{"formula": "amorphous SiO2 surface with an OH density of 4.1 nm⁻²", "case": "reaction O-SiH2I* + H2O → O-SiH2(OH)* + HI (co-reactant's ligand exchange; following O-H* + SiH2I2 → O-SiH2I* + HI; the grafted Si is bonded to one O of the surface), 1.45 nm² simulation cell", "xc": "HSE06-D3(BJ)//r2SCAN+rVV10", "remark": "not checked against measurements; one patch of a glass that a learned potential made", "pre-reaction adsorption energy, negative when bound [eV]": -0.49, "reaction energy after desorption of the gaseous product, relative to the separated reactants [eV]": -0.08, "reaction energy excluding product desorption (separated reactants to adsorbed products) [eV]": -0.59, "E_des of the gaseous product [eV]": 0.50}